DFT results

compound; space group; system; functional; remark; result
Ni3Sb; I4/mmm; -; DFT (PBEsol); -; "direction-averaged ρλ 8.114 10⁻¹⁶ Ω m²; in-plane ρλ product 9.158 10⁻¹⁶ Ω m²; ρ × λ parallel to the c axis 6.608 10⁻¹⁶ Ω m²; polycrystalline Poisson's ratio ν (Hill average) 0.360; longitudinal acoustic velocity (polycrystalline average) 5.240 km/s; shear sound speed (polycrystalline) 2.449 km/s"
ScInGaN3; P3m1; +1.5% uniaxial strain along [0001]; DFT (PBEsol); -; V/N 11.1 A^3/atom
Sn₃RhIr₂Mg₃; P6̄2m, no. 189; -; r²SCAN+SOC; -; electronic density of states near the Fermi level (within about 0.2 eV) 0.437 states/eV per atom
AlAu₂Y; Fm3̄m, no. 225; -; AM05; -; electronic density of states near the Fermi level (within about 0.2 eV) 0.420 states/eV per atom
GaPt₂Zn; I4/mmm, no. 139; -; DFT (r2SCAN); -; "ρ_calc 15.14 g cm⁻³; average nearest-neighbour interatomic distance 2.691 Å; lattice parameter a 4.000 Å; unit-cell edge length c 7.200 Å; average of the 12 shortest interatomic distances from the Zn site 2.737 Å"
Ga₅N₃As₂; R3m, no. 160; -2% isotropic strain within the (101̄0) plane; hybrid DFT (HSE06); -; V/N 15.1 A^3/atom
Sr2AuBiO6; C2/m; +0.8% biaxial strain in the (010) plane; MACE-MPA-0+D3(BJ) (machine-learned potential); -; V/N 15.4 A^3/atom
CuAg₂Mo₂; I4mm, no. 107; -; PET-OMat-S (machine-learned potential); -; V/N 15.5 A^3/atom
AlInSb₂; Pmm2, no. 25; -; DFT (r2SCAN); -; "lowest zone-center optical phonon frequency (negative if imaginary) 35.35 1/cm; average lattice thermal conductivity at 300 K 12.46 W/(m·K); average lattice thermal conductivity of the isotopically pure crystal at 300 K 12.56 W/(m·K)"
SnPb3CGe3; P3m1; -; MS-B86bl; -; V/N 27.9 A^3/atom
Ni₆HfSb; P4/mmm, no. 123; -; optB88-vdW; -; enthalpy of formation -0.27 eV/atom
Pd₇V; I4/mmm, no. 139; under uniaxial strain of +2% in the [110] direction; DFT (r2SCAN); -; lowest zone-center optical phonon frequency (negative if imaginary) 88.72 1/cm
Mn₂YGeSi; I4mm, no. 107; -; PBEsol+SOC; -; total magnetic moment per atom 0.71 μ_B/atom
Mg3Zn4Te7; R3m; -; DFT (LDA); doubtful: it includes the strain energy of another functional's geometry; enthalpy of formation -0.57 eV/atom
Sr₂SCl₂; R3̄m, no. 166; -; rVV10; -; lowest zone-center optical phonon frequency (negative if imaginary) 69.81 1/cm
Zr₂Ge; I4/mcm, no. 140; -; hybrid DFT (HSE06); -; V/N 19.9 A^3/atom
GaNaSTe; P3̄m1, no. 164; at the lattice parameters of InGaSTe; HSE06+D3(BJ); -; calculated energy band gap 0.00 eV
HfGeO₄ (hafnium germanate); I4₁/a, no. 88; +2.4% isotropic strain within the (001) plane; HSE06+BSE; -; "binding energy of the lowest zero-momentum exciton 0.411 eV; BSE refractive index at 589 nm 2.131"
GaLu₃N; Pm3̄m, no. 221; -; rev-vdW-DF2; -; electronic density of states near the Fermi level (within about 0.2 eV) 0.353 states/eV per atom
Al₃NiW₂; R3̄m, no. 166; under uniaxial strain of -4.5% in the [0001] direction; DFT (PBEsol); -; "electronic density of states near the Fermi level (within about 0.2 eV) 0.387 states/eV per atom; strain energy per atom 39.19 meV per atom; uniaxial stress σ (positive in tension) -21.04 GPa"
MgCa₂N₂; C2/m, no. 12; at the lattice parameters of Ca₂MnN₂; DFT (PBEsol); -; electronic density of states near the Fermi level (within about 0.2 eV) 0.059 states/eV per atom
Sn₃TiTe₇S; Pm, no. 6; -; rVV10; -; B_0 27 GPa
MgRuSn; Pmmm; on the lattice of MgRuGa; DFT (r2SCAN); -; lowest zone-center optical phonon frequency (negative if imaginary) 119.5 1/cm
CuRhAs; F4̄3m, no. 216; -; PET-OMat-S (machine-learned potential); -; "shear modulus (VRH average) 13.22 GPa; polycrystalline Young's modulus (Hill) 38.40 GPa; C11 137.3 GPa; C12 130.7 GPa; C44 30.10 GPa; polycrystalline Poisson's ratio ν (Hill average) 0.452"